Task: estimate the ωB97M-V/SMD//B3LYP-D4 with no outer waters result for the aqueous conversion of [GeCl5(H2O)]⁻ (octahedral, singlet) to [GeCl5]⁻ (trigonal bipyramidal, singlet) (balanced by liquid water) (remark: not checked against measurements).
Answer: standard Gibbs energy difference (products − reactants) at 25 °C -11.8 kJ mol⁻¹

Q: What does r²SCAN-D4/SMD//B3LYP-D4 with no outer waters give for the aqueous conversion of [La(HO2)(OH)(H2O)6]⁺ (distorted capped square antiprismatic, singlet, ligand bound by 1 O and 1 OH, protonated at coordinated O) to [La(HO2)(OH)(H2O)5]⁺ (square antiprismatic, singlet, ligand bound by 1 O and 1 OH, protonated at coordinated O) (balanced by liquid water; ligand, in any protonation state: peroxide) (remark: not checked against measurements)?
A: The standard Gibbs energy difference (products − reactants) at 25 °C is -1.1 kJ mol⁻¹.

Task: estimate the ωB97M-V/SMD//B3LYP-D4 with 12 explicit outer waters and a learned potential's vibrations result for the aqueous conversion of [In(H2O)6]³⁺ (octahedral, singlet) to [In(H2O)8]³⁺ (dodecahedral, singlet) (stoichiometry completed with H₂O(l)) (remark: not checked against measurements; unsure by about 10 kJ/mol).
Answer: standard Gibbs energy difference (products − reactants) at 25 °C 30.0 kJ mol⁻¹

Task: estimate the PBE0-D3(BJ)/SMD//B3LYP-D4 with no outer waters result for the aqueous conversion of [Ru(C2H4N4)(H2O)5]³⁺ (octahedral, doublet, ligand bound by 1 ring N, protonated at ring N) to [Ru(C2H5N4)(OH)(H2O)4]³⁺ (octahedral, doublet, ligand bound by 1 ring N, protonated at ring N ×2) (balanced by liquid water; ligand, in any protonation state: 3-amino-1,2,4-triazole) (remark: not checked against measurements).
Answer: standard Gibbs energy difference (products − reactants) at 25 °C 2.5 kJ mol⁻¹

Task: estimate the ωB97M-V/SMD//B3LYP-D4 with no outer waters result for the aqueous conversion of [Cu(NO2)(H2O)3] (roughly tetrahedral, singlet, ligand bound by 1 N) to [Cu(NO2)(H2O)] (linear, singlet, ligand bound by 1 N) (balanced by liquid water; ligand, in any protonation state: nitrite) (remark: not checked against measurements).
Answer: standard Gibbs energy difference (products − reactants) at 25 °C -6.1 kJ mol⁻¹

Task: estimate the ωB97M-V/SMD//B3LYP-D4 with no outer waters result for the aqueous conversion of [TaO(OH)4(H2O)]⁻ (distorted octahedral, singlet) to [TaO(OH)4]⁻ (trigonal bipyramidal, singlet) (stoichiometry completed with H₂O(l)) (remark: not checked against measurements).
Answer: standard Gibbs energy difference (products − reactants) at 25 °C -0.4 kJ mol⁻¹

Task: estimate the PBE0-D3(BJ)/SMD//B3LYP-D4 with no outer waters result for the aqueous conversion of [VF(OH)(H2O)4]⁺ (octahedral, triplet) to [VF(OH)(H2O)3]⁺ (trigonal bipyramidal, triplet) (stoichiometry completed with H₂O(l)) (remark: not checked against measurements).
Answer: standard Gibbs energy difference (products − reactants) at 25 °C 14.6 kJ mol⁻¹

Q: What does r²SCAN-D4/SMD//B3LYP-D4 with no outer waters give for the aqueous conversion of [Ag(C6H5N3)(H2O)3]⁺ (roughly tetrahedral, singlet, ligand bound by 1 ring N, protonated at ring N) to [Ag(C6H5N3)(H2O)]⁺ (linear, singlet, ligand bound by 1 ring N, protonated at ring N) (balanced by liquid water; ligand, in any protonation state: benzotriazole) (remark: not checked against measurements; a structure keeps a stray imaginary mode)?
A: The standard Gibbs energy difference (products − reactants) at 25 °C is -24.3 kJ mol⁻¹.

Task: estimate the LC-ωPBE-D3(BJ)/SMD//B3LYP-D4 with no outer waters result for the aqueous conversion of [Cu(C2O4)(H2O)]⁻ (distorted T-shaped, singlet, ligand bound by 2 carboxyl O) to [Cu(C2O4)(H2O)2]⁻ (T-shaped, singlet, ligand bound by 1 carboxyl O) (balanced by liquid water; ligand, in any protonation state: oxalate) (remark: not checked against measurements).
Answer: standard Gibbs energy difference (products − reactants) at 25 °C 26.3 kJ mol⁻¹

Task: estimate the r²SCAN-D4/SMD//B3LYP-D4 with no outer waters result for the aqueous conversion of [MoO2(C3H5O3)(OH)(H2O)] (distorted octahedral, singlet, ligand bound by 1 alcohol O and 1 carboxyl O, protonated at carboxyl O) to [MoO(C3H4O3)(OH)2(H2O)] (octahedral, singlet, ligand bound by 1 alcohol O and 1 carboxyl O) (balanced by liquid water; ligand, in any protonation state: L-lactate) (remark: not checked against measurements).
Answer: standard Gibbs energy difference (products − reactants) at 25 °C 1.8 kJ mol⁻¹

Q: What does PBE0-D3(BJ)/SMD//B3LYP-D4 with no outer waters give for the aqueous conversion of [Sn(CH3N5)(OH)(H2O)2]⁺ (distorted seesaw, singlet, ligand bound by 1 ring N, protonated at ring N) to [Sn(CH3N5)(OH)(H2O)]⁺ (trigonal pyramidal, singlet, ligand bound by 1 ring N, protonated at ring N) (balanced by liquid water; ligand, in any protonation state: 5-aminotetrazolate) (remark: not checked against measurements)?
A: The standard Gibbs energy difference (products − reactants) at 25 °C is -2.9 kJ mol⁻¹.

Q: What does r²SCAN-D4/SMD//B3LYP-D4 with no outer waters give for the aqueous conversion of [Fe(OH)2(H2O)3] (distorted trigonal bipyramidal, quintet) to [Fe(OH)2(H2O)] (trigonal planar, quintet) (stoichiometry completed with H₂O(l)) (remark: not checked against measurements)?
A: The standard Gibbs energy difference (products − reactants) at 25 °C is 8.8 kJ mol⁻¹.

Task: estimate the r²SCAN-D4/SMD//B3LYP-D4 with no outer waters result for the aqueous conversion of [Al(C2H3O2)(OH)(H2O)4]⁺ (octahedral, singlet, ligand bound by 1 carboxyl O) to [Al(C2H3O2)(OH)(H2O)3]⁺ (octahedral, singlet, ligand bound by 2 carboxyl O) (balanced by liquid water; ligand, in any protonation state: acetate) (remark: not checked against measurements).
Answer: standard Gibbs energy difference (products − reactants) at 25 °C 7.2 kJ mol⁻¹

Task: estimate the r²SCAN-D4/SMD//B3LYP-D4 with no outer waters result for the aqueous conversion of [Fe(C2H4O7P2)(H2O)4]²⁻ (octahedral, quintet, ligand bound by 2 phosphoryl O, protonated at alcohol O) to [Fe(C2H5O7P2)(OH)(H2O)]²⁻ (tetrahedral, quintet, ligand bound by 2 phosphoryl O, protonated at alcohol O and phosphoryl O) (balanced by liquid water; ligand, in any protonation state: 1-hydroxyethane-1,1-diphosphonate) (remark: not checked against measurements).
Answer: standard Gibbs energy difference (products − reactants) at 25 °C 3.7 kJ mol⁻¹

Q: What does LC-ωPBE-D3(BJ)/SMD//B3LYP-D4 with no outer waters give for the aqueous conversion of [Al(HO2)2(H2O)4]⁺ (octahedral, singlet, ligand bound by 2 O, protonated at O ×2) to [Al(HO2)2(H2O)3]⁺ (trigonal bipyramidal, singlet, ligand bound by 2 O, protonated at O ×2) (balanced by liquid water; ligand, in any protonation state: peroxide) (remark: not checked against measurements)?
A: The standard Gibbs energy difference (products − reactants) at 25 °C is 13.6 kJ mol⁻¹.

Task: estimate the PBE0-D3(BJ)/SMD//B3LYP-D4 with no outer waters result for the aqueous conversion of [Hf(C2H3O2)2(OH)2(H2O)2] (pentagonal bipyramidal, singlet, ligand bound by 3 carboxyl O) to [Hf(C2H3O2)2(OH)2(H2O)] (pentagonal bipyramidal, singlet, ligand bound by 4 carboxyl O) (balanced by liquid water; ligand, in any protonation state: acetate) (remark: not checked against measurements).
Answer: standard Gibbs energy difference (products − reactants) at 25 °C 4.3 kJ mol⁻¹

Task: estimate the r²SCAN-D4/SMD//B3LYP-D4 with no outer waters result for the aqueous conversion of [NbO(C4H4O6)(OH)2]⁻ (distorted octahedral, singlet, ligand bound by 1 alcohol OH and 2 carboxyl O, protonated at alcohol O and coordinated alcohol O) to [NbO(C4H3O6)(OH)(H2O)]⁻ (octahedral, singlet, ligand bound by 1 alcohol O and 2 carboxyl O, protonated at alcohol O) (balanced by liquid water; ligand, in any protonation state: L-tartrate) (remark: not checked against measurements).
Answer: standard Gibbs energy difference (products − reactants) at 25 °C 7.1 kJ mol⁻¹

Task: estimate the LC-ωPBE-D3(BJ)/SMD//B3LYP-D4 with no outer waters result for the aqueous conversion of [VO(OH)3] (tetrahedral, singlet) to [VO(OH)3(H2O)] (trigonal bipyramidal, singlet) (stoichiometry completed with H₂O(l)) (remark: not checked against measurements).
Answer: standard Gibbs energy difference (products − reactants) at 25 °C 21.4 kJ mol⁻¹

Task: estimate the LC-ωPBE-D3(BJ)/SMD//B3LYP-D4 with no outer waters result for the aqueous conversion of [FeCl3(H2O)2]⁻ (trigonal bipyramidal, quintet) to [FeCl3(H2O)]⁻ (tetrahedral, quintet) (stoichiometry completed with H₂O(l)) (remark: not checked against measurements).
Answer: standard Gibbs energy difference (products − reactants) at 25 °C -10.8 kJ mol⁻¹

Task: estimate the ωB97M-V/SMD//B3LYP-D4 with 12 explicit outer waters and a learned potential's vibrations result for the aqueous conversion of [Fe(C2H3N3)2(H2O)4]³⁺ (octahedral, sextet, ligand bound by 2 ring N, protonated at ring N ×2) to [Fe(C2H3N3)(C2H4N3)(OH)(H2O)3]³⁺ (octahedral, sextet, ligand bound by 2 ring N, protonated at ring N ×3) (balanced by liquid water; ligand, in any protonation state: 1,2,4-triazole) (remark: not checked against measurements; unsure by about 10 kJ/mol).
Answer: standard Gibbs energy difference (products − reactants) at 25 °C 20.0 kJ mol⁻¹

Q: What does ωB97M-V/SMD//B3LYP-D4 with 12 explicit outer waters and a learned potential's vibrations give for the aqueous conversion of [Pt(C6H5N3)(OH)(H2O)2]⁺ (square planar, singlet, ligand bound by 1 ring N, protonated at ring N) to [Pt(C6H4N3)(H2O)3]⁺ (square planar, singlet, ligand bound by 1 ring N) (balanced by liquid water; ligand, in any protonation state: benzotriazole) (remark: not checked against measurements; unsure by about 10 kJ/mol)?
A: The standard Gibbs energy difference (products − reactants) at 25 °C is 6.0 kJ mol⁻¹.

Q: What does ωB97M-V/SMD//B3LYP-D4 with 12 explicit outer waters and a learned potential's vibrations give for the aqueous conversion of [Co(C2H7NO)2(H2O)2]²⁺ (octahedral, quartet, ligand bound by 2 alcohol OH and 2 amine N, protonated at coordinated alcohol O ×2) to [Co(C2H7NO)2(H2O)4]²⁺ (octahedral, quartet, ligand bound by 2 amine N, protonated at alcohol O ×2) (balanced by liquid water; ligand, in any protonation state: ethanolamine) (remark: not checked against measurements; unsure by about 10 kJ/mol)?
A: The standard Gibbs energy difference (products − reactants) at 25 °C is 46.0 kJ mol⁻¹.

Task: estimate the PBE0-D3(BJ)/SMD//B3LYP-D4 with no outer waters result for the aqueous conversion of [Ta(O2)2(OH)2(H2O)]⁻ (distorted pentagonal bipyramidal, singlet, ligand bound by 4 O) to [Ta(O2)2(OH)2(H2O)2]⁻ (dodecahedral, singlet, ligand bound by 4 O) (balanced by liquid water; ligand, in any protonation state: peroxide) (remark: not checked against measurements).
Answer: standard Gibbs energy difference (products − reactants) at 25 °C 28.6 kJ mol⁻¹

Task: estimate the r²SCAN-D4/SMD//B3LYP-D4 with no outer waters result for the aqueous conversion of [WO2F2(OH)(H2O)]⁻ (distorted octahedral, singlet) to [WO2F2(OH)]⁻ (trigonal bipyramidal, singlet) (stoichiometry completed with H₂O(l)) (remark: not checked against measurements).
Answer: standard Gibbs energy difference (products − reactants) at 25 °C 5.2 kJ mol⁻¹

Task: estimate the LC-ωPBE-D3(BJ)/SMD//B3LYP-D4 with no outer waters result for the aqueous conversion of [Zn(C3H4N2)2(H2O)4]²⁺ (octahedral, singlet, ligand bound by 2 ring N, protonated at ring N ×2) to [Zn(C3H4N2)2(H2O)3]²⁺ (trigonal bipyramidal, singlet, ligand bound by 2 ring N, protonated at ring N ×2) (balanced by liquid water; ligand, in any protonation state: imidazole) (remark: not checked against measurements).
Answer: standard Gibbs energy difference (products − reactants) at 25 °C -11.7 kJ mol⁻¹

Q: What does ωB97M-V/SMD//B3LYP-D4 with 12 explicit outer waters and a learned potential's vibrations give for the aqueous conversion of [Cu(C4H3O6)(H2O)3]⁻ (square pyramidal, doublet, ligand bound by 1 alcohol O and 1 carboxyl O, protonated at alcohol O) to [Cu(C4H4O6)(OH)(H2O)]⁻ (square pyramidal, doublet, ligand bound by 1 alcohol OH and 2 carboxyl O, protonated at alcohol O and coordinated alcohol O) (balanced by liquid water; ligand, in any protonation state: L-tartrate) (remark: not checked against measurements; unsure by about 10 kJ/mol)?
A: The standard Gibbs energy difference (products − reactants) at 25 °C is 20.0 kJ mol⁻¹.

Q: What does LC-ωPBE-D3(BJ)/SMD//B3LYP-D4 with no outer waters give for the aqueous conversion of [Sr(C6H5O7)(H2O)5]⁻ (dodecahedral, singlet, ligand bound by 1 alcohol OH and 2 carboxyl O, protonated at coordinated alcohol O) to [Sr(C6H5O7)(H2O)5]⁻ (dodecahedral, singlet, ligand bound by 3 carboxyl O, protonated at alcohol O) (ligand, in any protonation state: citrate) (remark: not checked against measurements)?
A: The standard Gibbs energy difference (products − reactants) at 25 °C is 19.8 kJ mol⁻¹.

Task: estimate the LC-ωPBE-D3(BJ)/SMD//B3LYP-D4 with no outer waters result for the aqueous conversion of [B(C2O4)(OH)(H2O)] (tetrahedral, singlet, ligand bound by 2 carboxyl O) to [B(C2HO4)(OH)2(H2O)] (tetrahedral, singlet, ligand bound by 1 carboxyl O, protonated at carboxyl O) (balanced by liquid water; ligand, in any protonation state: oxalate) (remark: not checked against measurements).
Answer: standard Gibbs energy difference (products − reactants) at 25 °C 38.4 kJ mol⁻¹

Task: estimate the LC-ωPBE-D3(BJ)/SMD//B3LYP-D4 with no outer waters result for the aqueous conversion of [Zr(C3H3O4)(OH)(H2O)5]²⁺ (dodecahedral, singlet, ligand bound by 2 carboxyl O, protonated at carboxyl O) to [Zr(C3H3O4)(OH)(H2O)4]²⁺ (pentagonal bipyramidal, singlet, ligand bound by 2 carboxyl O, protonated at carboxyl O) (balanced by liquid water; ligand, in any protonation state: malonate) (remark: not checked against measurements).
Answer: standard Gibbs energy difference (products − reactants) at 25 °C -10.9 kJ mol⁻¹

Task: estimate the PBE0-D3(BJ)/SMD//B3LYP-D4 with no outer waters result for the aqueous conversion of [Ni(C6H12NO4)(H2O)2]⁺ (octahedral, triplet, ligand bound by 2 alcohol OH, 1 amine N and 1 carboxyl O, protonated at coordinated alcohol O ×2) to [Ni(C6H12NO4)(H2O)3]⁺ (octahedral, triplet, ligand bound by 1 alcohol OH, 1 amine N and 1 carboxyl O, protonated at alcohol O and coordinated alcohol O) (balanced by liquid water; ligand, in any protonation state: bicinate) (remark: not checked against measurements).
Answer: standard Gibbs energy difference (products − reactants) at 25 °C 8.6 kJ mol⁻¹

Task: estimate the r²SCAN-D4/SMD//B3LYP-D4 with no outer waters result for the aqueous conversion of [Co(NO3)(OH)(H2O)4] (octahedral, quartet, ligand bound by 1 O) to [Co(NO3)(OH)(H2O)2] (trigonal bipyramidal, quartet, ligand bound by 2 O) (balanced by liquid water; ligand, in any protonation state: nitrate) (remark: not checked against measurements).
Answer: standard Gibbs energy difference (products − reactants) at 25 °C -3.2 kJ mol⁻¹

Q: What does ωB97M-V/SMD//B3LYP-D4 with 12 explicit outer waters and a learned potential's vibrations give for the aqueous conversion of [Pb(C4H4O6)(H2O)2] (square pyramidal, singlet, ligand bound by 1 alcohol OH and 2 carboxyl O, protonated at alcohol O and coordinated alcohol O) to [Pb(C4H4O6)(H2O)3] (square pyramidal, singlet, ligand bound by 2 carboxyl O, protonated at alcohol O ×2) (balanced by liquid water; ligand, in any protonation state: L-tartrate) (remark: not checked against measurements; unsure by about 10 kJ/mol)?
A: The standard Gibbs energy difference (products − reactants) at 25 °C is 7.0 kJ mol⁻¹.